First-principles data

Formula	Symmetry	System	Functional	Electron effective mass m* [mₑ]
orthorhombic ordered Cd₀.₅Zn₀.₅Te	Pna2₁	-3.6% axial strain along [001] at fixed cross-section	DFT-PBEsol	0.08